Computed values

formula, space group, method, remark, formation energy [eV per atom]
BaCoS2O8, C2/m, DFT (PBEsol), -, -1.8
SnAg2Te3, "Cmc21, orthorhombic", r2SCAN meta-GGA, -, -0.2
AlZn4Pt2Si, "P-6m2, hexagonal", BLYP, doubtful: it includes the strain energy of another functional's geometry, -0.4
ZrHf3S4Te4, "Pm, monoclinic", HSE06+D3(BJ), doubtful: it includes the strain energy of another functional's geometry, -1.4
Sr2Mg6Zn3, P-62m, DFT (PBEsol), -, -0.1
Ba2SrMnS4O2, I4/mmm, r2SCAN meta-GGA, doubtful: it includes the strain energy of another functional's geometry, -1.7
IrLi2I5Br, "Cm, monoclinic", r2SCAN+D3(BJ), -, -0.9
AlB2AsPSb, Cm, revTPSS, doubtful: it includes the strain energy of another functional's geometry, 0.1